First-principles data

Q: What does r²SCAN+rVV10//rev-vdW-DF2 give for the surface reaction BHOC(CF₃)(CHC(CF₃)(O))(ads) → hfac(ads) + BH(ads) on Ir(111) (hfac: hexafluoroacetylacetonate) (remark: the same calculation in rev-vdW-DF2 missed its lab check)?
A: The energy barrier for the surface reaction from the adsorbed initial state is 0.89 eV.

Task: estimate the r²SCAN+rVV10//rev-vdW-DF2 result for SiH₂OC(CH₃)(CHC(CH₃)(O))* → SiHOC(CH₃)(CHC(CH₃)(O))* + H* on Mo(111) (remark: the same calculation in rev-vdW-DF2 missed its lab check).
Answer: energy barrier for the surface reaction from the adsorbed initial state 0.20 eV